[ωB97M-V//r2SCAN+rVV10] amorphous Si3N4 with surface densities of 4.3 NH2 and 4.3 NH per nm², reaction N-H* + Ru(tmm)(CO)3 → N-Ru(CO)3(tmm·H)* (Ru(tmm)(CO)3 = tricarbonyl(trimethylenemethane)ruthenium) at a full inhibitor layer of 1,2-ethanedithiol (bound by ethanedithiol + NH2* → C2H5S2* + NH3; 3.4 per nm²), 1.16 nm² periodic slab model (remark: not checked against measurements; from a constrained structure, not a true saddle; its edge-sharing tetrahedra may be unusually reactive; one patch of a glass that a learned potential made; the reference layer relaxed to a lower form; the slab has a lower form; the true top may be higher): apparent barrier (transition state vs. separated reactants) = 1.97 eV, ΔETS = ETS(with inhibitor) − ETS(without inhibitor), best site on each surface = 1.42 eV